Calculated properties

With r²SCAN + Kubo-Greenwood on PBEsol geometries, we obtain for Ta lattice sites left vacant at random in TaC [Fm-3m] (2.9 per 100 lattice sites, or 6% of the Ta sites, atoms at rest, averaged over directions) (remark: not checked against measurements) an electrical resistivity in the T → 0 limit of 34.4 μΩ-cm and a ρ_res/c (c = defect concentration) of 12 μΩ cm per % of sites.
With LDA + Kubo-Greenwood on PBEsol geometries, we obtain for Al lattice sites left vacant at random in Al8Mo3 [C2/m] (6.1 per 100 lattice sites, or 8% of the Al sites, atoms at rest, averaged over directions) (remark: not checked against measurements; unreliable and perhaps mostly an artifact, as the method gives even the perfect crystal a sizable resistivity; the host has few or slow carriers, so it may be off severalfold) an electrical resistivity in the T → 0 limit of 790 μΩ-cm and a ρ_res/c (c = defect concentration) of 130 μΩ cm per % of sites.
Calculations on Y lattice sites left vacant at random in YSi [Cmcm] (6.2 per 100 lattice sites, or 12% of the Y sites, atoms at rest, averaged over directions) with r²SCAN + Kubo-Greenwood on PBEsol geometries (remark: not checked against measurements) yield an electrical resistivity in the T → 0 limit of 164 μΩ-cm and a ρ_res/c (c = defect concentration) of 26 μΩ cm per % of sites.
Calculations on randomly distributed substitutional P on Mo sites in Mo [Im-3m] (6.0 per 100 lattice sites, atoms at rest, averaged over directions) with LDA + Kubo-Greenwood on PBEsol geometries (remark: not checked against measurements) yield an electrical resistivity in the T → 0 limit of 43.8 μΩ-cm and a ρ_res/c (c = defect concentration) of 7.3 μΩ cm per % of sites.
Calculations on randomly placed Mo vacancies in Mo3Al [Pm-3n] (12.0 per 100 lattice sites, or 16% of the Mo sites, atoms at rest, averaged over directions) with LDA + Kubo-Greenwood on PBEsol geometries (remark: not checked against measurements) yield an electrical resistivity in the T → 0 limit of 153 μΩ-cm and a ρ_res/c (c = defect concentration) of 13 μΩ cm per % of sites.
With PBEsol + Kubo-Greenwood, we obtain for Si lattice sites left vacant at random in HfSi2 [Cmcm] (5.9 per 100 lattice sites, or 9% of the Si sites, atoms at rest, averaged over directions) (remark: not checked against measurements) an electrical resistivity in the T → 0 limit of 172 μΩ-cm and a ρ_res/c (c = defect concentration) of 29 μΩ cm per % of sites.
Calculations on randomly distributed C interstitials in Al3Sc [Pm-3m] (12.0 per 100 lattice sites, atoms at rest, averaged over directions) with r²SCAN + Kubo-Greenwood on PBEsol geometries (remark: not checked against measurements) yield an electrical resistivity in the T → 0 limit of 108 μΩ-cm and a ρ_res/c (c = defect concentration) of 9.0 μΩ cm per % of sites.
With r²SCAN + Kubo-Greenwood on PBEsol geometries, we obtain for randomly placed Ni atoms on Al sites in NiAl [Pm-3m] (6.1 per 100 lattice sites, or 12% of the Al sites, atoms at rest, averaged over directions) (remark: not checked against measurements) an electrical resistivity in the T → 0 limit of 18.9 μΩ-cm and a ρ_res/c (c = defect concentration) of 3.1 μΩ cm per % of sites.
With r²SCAN + Kubo-Greenwood on PBEsol geometries, we obtain for randomly distributed O interstitials in TaSi2 [P6_222] (3.2 per 100 lattice sites, atoms at rest, averaged over directions) (remark: not checked against measurements; the interstitials may not be on their most stable site; another site could change it twofold or more) an electrical resistivity in the T → 0 limit of 120 μΩ-cm and a ρ_res/c (c = defect concentration) of 38 μΩ cm per % of sites.
Calculations on randomly distributed substitutional Pt on Ni sites in NiSi [Pnma] (6.2 per 100 lattice sites, or 12% of the Ni sites, atoms at rest, averaged over directions) with LDA + Kubo-Greenwood on PBEsol geometries (remark: not checked against measurements; the extrapolation to zero broadening is over 20% unsure) yield an electrical resistivity in the T → 0 limit of 12.5 μΩ-cm and a ρ_res/c (c = defect concentration) of 2.0 μΩ cm per % of sites.
Calculations on randomly distributed substitutional Mo on Al sites in Al5Mo [R-3c] (6.2 per 100 lattice sites, or 8% of the Al sites, atoms at rest, averaged over directions) with r²SCAN + Kubo-Greenwood on PBEsol geometries (remark: not checked against measurements; the true value may be far higher, owing to localization) yield an electrical resistivity in the T → 0 limit of 313 μΩ-cm and a ρ_res/c (c = defect concentration) of 50 μΩ cm per % of sites.
Calculations on amorphous Ta2Si (melt-quenched, atoms at rest) with PBEsol + Kubo-Greenwood (remark: the same calculation in r2SCAN missed its lab check on glasses; a learned potential made the glass) yield a resistivity at 0 K of 176 μΩ-cm.
Calculations on randomly placed Co vacancies in CoAl [Pm-3m] (2.8 per 100 lattice sites, or 6% of the Co sites, atoms at rest, averaged over directions) with LDA + Kubo-Greenwood on PBEsol geometries (remark: not checked against measurements; the extrapolation to zero broadening is over 20% unsure) yield an electrical resistivity in the T → 0 limit of 40.6 μΩ-cm and a ρ_res/c (c = defect concentration) of 14 μΩ cm per % of sites.
Calculations on randomly placed interstitial C atoms in RhAl [Pm-3m] (11.8 per 100 lattice sites, atoms at rest, averaged over directions) with LDA + Kubo-Greenwood on PBEsol geometries (remark: not checked against measurements; a cell changed shape, which a film might not allow; not fully relaxed) yield an electrical resistivity in the T → 0 limit of 136 μΩ-cm and a ρ_res/c (c = defect concentration) of 12 μΩ cm per % of sites.
With PBEsol + Kubo-Greenwood, we obtain for randomly distributed H interstitials in MoSi2 [I4/mmm] (5.8 per 100 lattice sites, atoms at rest, averaged over directions) (remark: not checked against measurements; the extrapolation to zero broadening is over 20% unsure; may be somewhat high, as the method gives the perfect crystal a resistivity too; the host has few or slow carriers, so it may be off severalfold) an electrical resistivity in the T → 0 limit of 11.5 μΩ-cm and a ρ_res/c (c = defect concentration) of 2.0 μΩ cm per % of sites.
Calculations on randomly distributed C interstitials in CoSi [P2_13] (3.1 per 100 lattice sites, atoms at rest, averaged over directions) with PBEsol + Kubo-Greenwood (remark: not checked against measurements; unreliable and perhaps mostly an artifact, as the method gives even the perfect crystal a sizable resistivity; the host has few or slow carriers, so it may be off severalfold; the interstitials may not be on their most stable site; another site could change it twofold or more) yield an electrical resistivity in the T → 0 limit of 399 μΩ-cm and a ρ_res/c (c = defect concentration) of 130 μΩ cm per % of sites.
Calculations on amorphous Rh65O35 (melt-quenched, atoms at rest) with r²SCAN + Kubo-Greenwood on PBEsol geometries (remark: this method missed its lab check on glasses; a learned potential made the glass) yield a resistivity at 0 K of 156 μΩ-cm.
With r²SCAN + Kubo-Greenwood on PBEsol geometries, we obtain for antisite disorder in RuSi [Pm-3m] (long-range order parameter 0.91, where 1 is ordered and 0 random, atoms at rest, averaged over directions) (remark: not checked against measurements) an electrical resistivity in the T → 0 limit of 129 μΩ-cm.
Calculations on randomly distributed substitutional Ni on Si sites in NiSi2 [Fm-3m] (2.9 per 100 lattice sites, or 4% of the Si sites, atoms at rest, averaged over directions) with LDA + Kubo-Greenwood on PBEsol geometries (remark: not checked against measurements) yield an electrical resistivity in the T → 0 limit of 34.1 μΩ-cm and a ρ_res/c (c = defect concentration) of 12 μΩ cm per % of sites.
Calculations on randomly distributed substitutional Si on Hf sites in HfN [Fm-3m] (2.9 per 100 lattice sites, or 6% of the Hf sites, atoms at rest, averaged over directions) with LDA + Kubo-Greenwood on PBEsol geometries (remark: not checked against measurements) yield an electrical resistivity in the T → 0 limit of 27.8 μΩ-cm and a ρ_res/c (c = defect concentration) of 9.6 μΩ cm per % of sites.
With LDA + Kubo-Greenwood on PBEsol geometries, we obtain for Si lattice sites left vacant at random in IrSi [Pnma] (6.0 per 100 lattice sites, or 12% of the Si sites, atoms at rest, averaged over directions) (remark: not checked against measurements; part may come from the host's own distortion; a cell changed shape, which a film might not allow) an electrical resistivity in the T → 0 limit of 193 μΩ-cm and a ρ_res/c (c = defect concentration) of 32 μΩ cm per % of sites.
With r²SCAN + Kubo-Greenwood on PBEsol geometries, we obtain for randomly distributed substitutional C on N sites in ZrN [Fm-3m] (2.9 per 100 lattice sites, or 6% of the N sites, atoms at rest, averaged over directions) (remark: not checked against measurements) an electrical resistivity in the T → 0 limit of 2.0 μΩ-cm and a ρ_res/c (c = defect concentration) of 0.69 μΩ cm per % of sites.
With LDA + Kubo-Greenwood on PBEsol geometries, we obtain for Ti lattice sites left vacant at random in TiSi2 [Fddd] (11.9 per 100 lattice sites, or 36% of the Ti sites, atoms at rest, averaged over directions) (remark: not checked against measurements) an electrical resistivity in the T → 0 limit of 130 μΩ-cm and a ρ_res/c (c = defect concentration) of 11 μΩ cm per % of sites.
Calculations on a-W36Si24N40 (melt-quenched, atoms at rest) with LDA + Kubo-Greenwood on PBEsol geometries (remark: the same calculation in r2SCAN missed its lab check on glasses; the true value may be far higher, owing to localization; such Si-rich glasses come out far too low; a learned potential made the glass) yield a resistivity at 0 K of 405 μΩ-cm.
With LDA + Kubo-Greenwood on PBEsol geometries, we obtain for randomly distributed substitutional Cl on N sites in TaN [Fm-3m] (5.8 per 100 lattice sites, or 12% of the N sites, atoms at rest, averaged over directions) (remark: not checked against measurements; the perfect host distorts too; part may come from the host's own distortion; the lattice partly rebuilt itself on relaxing; a cell changed shape, which a film might not allow) an electrical resistivity in the T → 0 limit of 189 μΩ-cm and a ρ_res/c (c = defect concentration) of 33 μΩ cm per % of sites.
With r²SCAN + Kubo-Greenwood on PBEsol geometries, we obtain for randomly placed interstitial O atoms in Al3Ti [I4/mmm] (D022 structure, 12.0 per 100 lattice sites, atoms at rest, averaged over directions) (remark: not checked against measurements) an electrical resistivity in the T → 0 limit of 184 μΩ-cm and a ρ_res/c (c = defect concentration) of 15 μΩ cm per % of sites.
With PBEsol + Kubo-Greenwood, we obtain for randomly distributed substitutional Si on Co sites in CoSi2 [Fm-3m] (5.8 per 100 lattice sites, or 17% of the Co sites, atoms at rest, averaged over directions) (remark: not checked against measurements) an electrical resistivity in the T → 0 limit of 65.6 μΩ-cm and a ρ_res/c (c = defect concentration) of 11 μΩ cm per % of sites.
With PBEsol + Kubo-Greenwood, we obtain for W lattice sites left vacant at random in W2N [I4_1/amd] (12.0 per 100 lattice sites, or 18% of the W sites, atoms at rest, averaged over directions) (remark: not checked against measurements) an electrical resistivity in the T → 0 limit of 189 μΩ-cm and a ρ_res/c (c = defect concentration) of 16 μΩ cm per % of sites.
Calculations on a-IrAl (melt-quenched, atoms at rest) with r²SCAN + Kubo-Greenwood on PBEsol geometries (remark: this method missed its lab check on glasses; a learned potential made the glass) yield a resistivity at 0 K of 210 μΩ-cm.
With PBEsol + Kubo-Greenwood, we obtain for antisite disorder in Al3Nb [I4/mmm] (D022 structure, long-range order parameter 0.89, where 1 is ordered and 0 random, atoms at rest, averaged over directions) (remark: not checked against measurements; the true value may be far higher, owing to localization; may be somewhat high, as the method gives the perfect crystal a resistivity too; the host has few or slow carriers, so it may be off severalfold) an electrical resistivity in the T → 0 limit of 348 μΩ-cm.
With LDA + Kubo-Greenwood on PBEsol geometries, we obtain for anti-site disordering in Al3Zr [I4/mmm] (D023 structure, long-range order parameter 0.90, where 1 is ordered and 0 random, atoms at rest, averaged over directions) (remark: not checked against measurements) an electrical resistivity in the T → 0 limit of 121 μΩ-cm.
Calculations on randomly distributed substitutional B on N sites in Ta2N [P-3m1] (3.0 per 100 lattice sites, or 9% of the N sites, atoms at rest, averaged over directions) with r²SCAN + Kubo-Greenwood on PBEsol geometries (remark: not checked against measurements; the extrapolation to zero broadening is over 20% unsure) yield an electrical resistivity in the T → 0 limit of 7.7 μΩ-cm and a ρ_res/c (c = defect concentration) of 2.5 μΩ cm per % of sites.